| Compound | System | Method | Remark | Result |
|---|---|---|---|---|
| a free-standing (010) film of 3 cation layers cut from β (C2/m) Ga2O3 | indexed on a 12.2 × 3.0 × 5.8 Å cell, bare | r2SCAN+rVV10 | not checked against measurements; the film left that phase as it relaxed, and what it became depends on the search | surface excess energy per unit area relative to the parent crystal, averaged over both sides 1.343 J/m^2; energy relative to the bulk β (C2/m) phase 965.8 meV per cation; size of the vacuum-level shift from one face to the other 0.00 eV |
| a free-standing (0001) film of 2 cation layers cut from wurtzite (P63mc) AlN | 2×2 cell, with 3 × (OH⁻ added on the positive face and H⁺ added on the negative face) per 33 Å² cell, faces named by its polarization as cut | r2SCAN on r2SCAN+rVV10 geometries | not checked against measurements; the film left that phase as it relaxed, and what it became depends on the search; the phase may yet survive in DFT | surface excess energy per unit area relative to the parent crystal and gaseous H2O at 0 K, averaged over both sides -0.254 J/m^2; energy relative to bulk wurtzite (P63mc) and isolated H2O at 0 K -132.1 meV per cation |
| freestanding Hf0.5Zr0.5O2 membrane with (001) faces and 4 cation layers, derived from the tetragonal P42/nmc polymorph | indexed with a = 3.6 Å, b = 3.6 Å, c = 5.2 Å, Hf and Zr on alternating planes, each surface with 2 × (2 F in place of one O) per 26 Å² | HSE06 on r2SCAN+rVV10 geometries | not checked against measurements; the film left that phase as it relaxed, and what it became depends on the search | area-normalized excess energy ΔE/2A (average of both faces, relative to the crystal and free HF and H2O at 0 K) -1.253 J/m^2; excess energy over the bulk monoclinic (P21/c) polymorph and free HF and H2O molecules at 0 K -376.9 meV per cation; ΔE_rxn per O exchanged for 2 F (clean-slab reference, HF consumed, H2O formed, negative if favored) -2.028 eV; size of the vacuum-level shift from one face to the other 0.00 eV |
| unsupported 2-cation-layer (111) slab cleaved from ferroelectric o-ZrO2 (Pca21) | polar axis: c, adsorbates: none | r2SCAN+rVV10 | not checked against measurements; includes the effect of the field from its faces' net charge | surface excess energy per unit area relative to the parent crystal, averaged over both sides 1.452 J/m^2; excess energy over the monoclinic bulk crystal (space group P21/c) 1071.8 meV per cation |
| free-standing (-101) slab of monoclinic (P21/c) HfO2 with 4 cation layers | before adsorption | PBEsol on r2SCAN+rVV10 geometries | not checked against measurements; the film left that phase as it relaxed, and what it became depends on the search | surface excess energy per unit area relative to the parent crystal, averaged over both sides 1.397 J/m^2; excess energy over the monoclinic bulk crystal (space group P21/c) 756.2 meV per cation; size of the vacuum-level shift from one face to the other 0.00 eV |